Calculations on gaseous Sb(NMe2) (name: (dimethylamido)antimony) with binary-encounter-Bethe (BEB) theory on G0W0 levels//ωB97X-D3(BJ) (remark: not checked against measurements; a ground state's spin is unsure) yield a total electron-impact ionization cross section at 50 eV of 13.6 Å², a total electron-impact ionization cross section at 70 eV of 13.8 Å², a total electron-impact ionization cross section at 100 eV of 13.0 Å², a total electron-impact ionization cross section at 200 eV of 9.86 Å², a total electron-impact ionization cross section at 500 eV of 5.60 Å² and a total electron-impact ionization cross section at 1000 eV of 3.35 Å².

Calculations on gaseous RhCp(SMe2) (name: (cyclopentadienyl)(dimethyl sulfide)rhodium) with binary-encounter-Bethe (BEB) theory on G0W0 levels//ωB97X-D3(BJ) (remark: not checked against measurements; a ground state's spin is unsure) yield a total electron-impact ionization cross section at 50 eV of 31.1 Å², a total electron-impact ionization cross section at 70 eV of 32.2 Å², a total electron-impact ionization cross section at 100 eV of 30.9 Å², a total electron-impact ionization cross section at 200 eV of 24.1 Å², a total electron-impact ionization cross section at 500 eV of 14.0 Å² and a total electron-impact ionization cross section at 1000 eV of 8.47 Å².

With binary-encounter-Bethe (BEB) theory on G0W0 levels//ωB97X-D3(BJ), we obtain for gaseous Rh(dmae) (name: (2-dimethylaminoethoxo)rhodium) (remark: not checked against measurements; a ground state's spin is unsure; spin-contaminated) a total electron-impact ionization cross section at 50 eV of 24.5 Å², a total electron-impact ionization cross section at 70 eV of 25.6 Å², a total electron-impact ionization cross section at 100 eV of 24.9 Å², a total electron-impact ionization cross section at 200 eV of 20.0 Å², a total electron-impact ionization cross section at 500 eV of 11.9 Å² and a total electron-impact ionization cross section at 1000 eV of 7.22 Å².

Calculations on gaseous Ge(OH)(iPr-amd) (name: (N,N'-diisopropylacetamidinato)(hydroxo)germanium) with binary-encounter-Bethe (BEB) theory on Hartree-Fock orbitals with an ωB97M-V threshold (remark: not checked against measurements) yield a total electron-impact ionization cross section at 50 eV of 26.7 Å², a total electron-impact ionization cross section at 70 eV of 28.6 Å², a total electron-impact ionization cross section at 100 eV of 28.1 Å², a total electron-impact ionization cross section at 200 eV of 22.5 Å², a total electron-impact ionization cross section at 500 eV of 13.2 Å² and a total electron-impact ionization cross section at 1000 eV of 8.04 Å².

With binary-encounter-Bethe (BEB) theory on G0W0 levels//ωB97X-D3(BJ), we obtain for gaseous V(OMe)2 (name: dimethoxovanadium) (remark: not checked against measurements) a total electron-impact ionization cross section at 50 eV of 13.2 Å², a total electron-impact ionization cross section at 70 eV of 14.3 Å², a total electron-impact ionization cross section at 100 eV of 14.2 Å², a total electron-impact ionization cross section at 200 eV of 11.8 Å², a total electron-impact ionization cross section at 500 eV of 7.20 Å² and a total electron-impact ionization cross section at 1000 eV of 4.44 Å².

Calculations on gaseous Rh(Me-amd)(C2H4)2 (name: (N,N'-dimethylacetamidinato)bis(ethylene)rhodium) with binary-encounter-Bethe (BEB) theory on G0W0 levels//ωB97X-D3(BJ) (remark: not checked against measurements) yield a total electron-impact ionization cross section at 50 eV of 34.6 Å², a total electron-impact ionization cross section at 70 eV of 36.3 Å², a total electron-impact ionization cross section at 100 eV of 35.1 Å², a total electron-impact ionization cross section at 200 eV of 27.8 Å², a total electron-impact ionization cross section at 500 eV of 16.3 Å² and a total electron-impact ionization cross section at 1000 eV of 9.90 Å².

Calculations on gaseous Hf(NH2)2 (name: diamidohafnium) with binary-encounter-Bethe (BEB) theory on G0W0 levels//ωB97X-D3(BJ) (remark: not checked against measurements; the spin-orbit correction may lower a closed shell slightly too much) yield a total electron-impact ionization cross section at 50 eV of 12.0 Å², a total electron-impact ionization cross section at 70 eV of 12.1 Å², a total electron-impact ionization cross section at 100 eV of 11.4 Å², a total electron-impact ionization cross section at 200 eV of 8.75 Å², a total electron-impact ionization cross section at 500 eV of 5.05 Å² and a total electron-impact ionization cross section at 1000 eV of 3.04 Å².

With binary-encounter-Bethe (BEB) theory on G0W0 levels//ωB97X-D3(BJ), we obtain for gaseous Fe(iPr-amd) (name: (N,N'-diisopropylacetamidinato)iron) (remark: not checked against measurements; a ground state's spin is unsure) a total electron-impact ionization cross section at 50 eV of 29.0 Å², a total electron-impact ionization cross section at 70 eV of 30.7 Å², a total electron-impact ionization cross section at 100 eV of 30.1 Å², a total electron-impact ionization cross section at 200 eV of 24.4 Å², a total electron-impact ionization cross section at 500 eV of 14.6 Å² and a total electron-impact ionization cross section at 1000 eV of 8.95 Å².

Calculations on gaseous Co(acac)(CO) (name: (acetylacetonato)(carbonyl)cobalt) with binary-encounter-Bethe (BEB) theory on G0W0 levels//ωB97X-D3(BJ) (remark: not checked against measurements) yield a total electron-impact ionization cross section at 50 eV of 20.7 Å², a total electron-impact ionization cross section at 70 eV of 22.6 Å², a total electron-impact ionization cross section at 100 eV of 22.8 Å², a total electron-impact ionization cross section at 200 eV of 19.4 Å², a total electron-impact ionization cross section at 500 eV of 12.2 Å² and a total electron-impact ionization cross section at 1000 eV of 7.62 Å².

Calculations on gaseous Ag(NH3) (name: amminesilver) with binary-encounter-Bethe (BEB) theory on G0W0 levels//ωB97X-D3(BJ) (remark: not checked against measurements) yield a total electron-impact ionization cross section at 50 eV of 10.1 Å², a total electron-impact ionization cross section at 70 eV of 10.4 Å², a total electron-impact ionization cross section at 100 eV of 10.1 Å², a total electron-impact ionization cross section at 200 eV of 8.25 Å², a total electron-impact ionization cross section at 500 eV of 5.03 Å² and a total electron-impact ionization cross section at 1000 eV of 3.10 Å².

With binary-encounter-Bethe (BEB) theory on G0W0 levels//ωB97X-D3(BJ), we obtain for gaseous HfCl2(OEt) (name: dichloro(ethoxo)hafnium) (remark: not checked against measurements) a total electron-impact ionization cross section at 50 eV of 18.0 Å², a total electron-impact ionization cross section at 70 eV of 18.9 Å², a total electron-impact ionization cross section at 100 eV of 18.2 Å², a total electron-impact ionization cross section at 200 eV of 14.4 Å², a total electron-impact ionization cross section at 500 eV of 8.37 Å² and a total electron-impact ionization cross section at 1000 eV of 5.06 Å².

With binary-encounter-Bethe (BEB) theory on G0W0 levels//ωB97X-D3(BJ), we obtain for gaseous LuH2 (name: lutetium dihydride) (remark: not checked against measurements) a total electron-impact ionization cross section at 50 eV of 6.36 Å², a total electron-impact ionization cross section at 70 eV of 6.44 Å², a total electron-impact ionization cross section at 100 eV of 6.17 Å², a total electron-impact ionization cross section at 200 eV of 5.05 Å², a total electron-impact ionization cross section at 500 eV of 3.38 Å² and a total electron-impact ionization cross section at 1000 eV of 2.31 Å².

With binary-encounter-Bethe (BEB) theory on G0W0 levels//ωB97X-D3(BJ), we obtain for gaseous FeCp(CO) (name: carbonyl(cyclopentadienyl)iron) (remark: not checked against measurements) a total electron-impact ionization cross section at 50 eV of 17.6 Å², a total electron-impact ionization cross section at 70 eV of 19.0 Å², a total electron-impact ionization cross section at 100 eV of 18.9 Å², a total electron-impact ionization cross section at 200 eV of 15.8 Å², a total electron-impact ionization cross section at 500 eV of 9.74 Å² and a total electron-impact ionization cross section at 1000 eV of 6.05 Å².

Calculations on gaseous HfCl2(NH3) (name: amminedichlorohafnium) with binary-encounter-Bethe (BEB) theory on G0W0 levels//ωB97X-D3(BJ) (remark: not checked against measurements; spin-contaminated) yield a total electron-impact ionization cross section at 50 eV of 16.2 Å², a total electron-impact ionization cross section at 70 eV of 16.4 Å², a total electron-impact ionization cross section at 100 eV of 15.4 Å², a total electron-impact ionization cross section at 200 eV of 11.7 Å², a total electron-impact ionization cross section at 500 eV of 6.69 Å² and a total electron-impact ionization cross section at 1000 eV of 4.00 Å².

Calculations on gaseous TaF (name: tantalum monofluoride) with binary-encounter-Bethe (BEB) theory on G0W0 levels//ωB97X-D3(BJ) (remark: not checked against measurements) yield a total electron-impact ionization cross section at 50 eV of 7.61 Å², a total electron-impact ionization cross section at 70 eV of 7.63 Å², a total electron-impact ionization cross section at 100 eV of 7.22 Å², a total electron-impact ionization cross section at 200 eV of 5.65 Å², a total electron-impact ionization cross section at 500 eV of 3.34 Å² and a total electron-impact ionization cross section at 1000 eV of 2.04 Å².

With binary-encounter-Bethe (BEB) theory on G0W0 levels//ωB97X-D3(BJ), we obtain for gaseous WO(NMe2)2 (name: bis(dimethylamido)oxotungsten) (remark: not checked against measurements) a total electron-impact ionization cross section at 50 eV of 23.6 Å², a total electron-impact ionization cross section at 70 eV of 24.8 Å², a total electron-impact ionization cross section at 100 eV of 24.1 Å², a total electron-impact ionization cross section at 200 eV of 19.1 Å², a total electron-impact ionization cross section at 500 eV of 11.3 Å² and a total electron-impact ionization cross section at 1000 eV of 6.83 Å².

Calculations on gaseous Co(CO)(NO)(N2) (name: carbonyl(dinitrogen)(nitrosyl)cobalt) with binary-encounter-Bethe (BEB) theory on G0W0 levels//ωB97X-D3(BJ) (remark: not checked against measurements; spin-contaminated) yield a total electron-impact ionization cross section at 50 eV of 11.6 Å², a total electron-impact ionization cross section at 70 eV of 13.0 Å², a total electron-impact ionization cross section at 100 eV of 13.5 Å², a total electron-impact ionization cross section at 200 eV of 12.0 Å², a total electron-impact ionization cross section at 500 eV of 7.89 Å² and a total electron-impact ionization cross section at 1000 eV of 5.03 Å².

With binary-encounter-Bethe (BEB) theory on G0W0 levels//ωB97X-D3(BJ), we obtain for gaseous CuCp(NH3) (name: ammine(cyclopentadienyl)copper) (remark: not checked against measurements) a total electron-impact ionization cross section at 50 eV of 19.0 Å², a total electron-impact ionization cross section at 70 eV of 20.3 Å², a total electron-impact ionization cross section at 100 eV of 20.2 Å², a total electron-impact ionization cross section at 200 eV of 17.0 Å², a total electron-impact ionization cross section at 500 eV of 10.7 Å² and a total electron-impact ionization cross section at 1000 eV of 6.75 Å².

Calculations on gaseous IrCp(vtms) (name: (cyclopentadienyl)(vinyltrimethylsilane)iridium) with binary-encounter-Bethe (BEB) theory on G0W0 levels//ωB97X-D3(BJ) (remark: not checked against measurements) yield a total electron-impact ionization cross section at 50 eV of 39.2 Å², a total electron-impact ionization cross section at 70 eV of 40.5 Å², a total electron-impact ionization cross section at 100 eV of 38.7 Å², a total electron-impact ionization cross section at 200 eV of 30.0 Å², a total electron-impact ionization cross section at 500 eV of 17.3 Å² and a total electron-impact ionization cross section at 1000 eV of 10.4 Å².

Calculations on gaseous Sc(MeCp)2 (name: bis(methylcyclopentadienyl)scandium) with binary-encounter-Bethe (BEB) theory on G0W0 levels//ωB97X-D3(BJ) (remark: not checked against measurements) yield a total electron-impact ionization cross section at 50 eV of 34.2 Å², a total electron-impact ionization cross section at 70 eV of 35.6 Å², a total electron-impact ionization cross section at 100 eV of 34.2 Å², a total electron-impact ionization cross section at 200 eV of 26.7 Å², a total electron-impact ionization cross section at 500 eV of 15.5 Å² and a total electron-impact ionization cross section at 1000 eV of 9.37 Å².

Calculations on gaseous Ni(NMe2)2 (name: bis(dimethylamido)nickel) with binary-encounter-Bethe (BEB) theory on G0W0 levels//ωB97X-D3(BJ) (remark: not checked against measurements; a ground state's spin is unsure) yield a total electron-impact ionization cross section at 50 eV of 19.9 Å², a total electron-impact ionization cross section at 70 eV of 21.3 Å², a total electron-impact ionization cross section at 100 eV of 21.1 Å², a total electron-impact ionization cross section at 200 eV of 17.5 Å², a total electron-impact ionization cross section at 500 eV of 10.8 Å² and a total electron-impact ionization cross section at 1000 eV of 6.71 Å².

With binary-encounter-Bethe (BEB) theory on G0W0 levels//ωB97X-D3(BJ), we obtain for gaseous NiCp2 (name: bis(cyclopentadienyl)nickel) (remark: not checked against measurements) a total electron-impact ionization cross section at 50 eV of 26.4 Å², a total electron-impact ionization cross section at 70 eV of 28.0 Å², a total electron-impact ionization cross section at 100 eV of 27.5 Å², a total electron-impact ionization cross section at 200 eV of 22.4 Å², a total electron-impact ionization cross section at 500 eV of 13.7 Å² and a total electron-impact ionization cross section at 1000 eV of 8.45 Å².